Simulation summary

Si0.5Ge0.5(100)-(2×1), with one Cl on each dimer atom versus amorphous SiO2 with 4.1 OH per nm², initial uptake of Si2H6 with no inhibitor, precursor at 10 Pa by transition-state theory on ωB97M-V//r²SCAN+rVV10 (no better than guessing on published processes) (remark: r2SCAN+rVV10 missed its lab check on sticking probabilities; first steps on ideal surfaces, not a film's selectivity; one patch of a glass that a learned potential made; the limits are for a further step that takes 1 s or no time; the slab has a lower form; this approach missed its lab check on selectivity; uptake on Cl-terminated SiGe may be too low) → lower bound on log10 of the ratio of the uptake rate on Cl-terminated SiGe to that on SiO2 at 400 °C -4.3, lower bound on log10 of the ratio of the uptake rate on Cl-terminated SiGe to that on SiO2 at 500 °C -5.3, lower bound on log10 of the ratio of the uptake rate on Cl-terminated SiGe to that on SiO2 at 600 °C -6.1, log10 uptake rate ratio (Cl-terminated SiGe over SiO2, 400 °C, upper bound) 0.2, log10 uptake rate ratio (Cl-terminated SiGe over SiO2, 500 °C, upper bound) 0.3, log10 uptake rate ratio (Cl-terminated SiGe over SiO2, 600 °C, upper bound) 0.4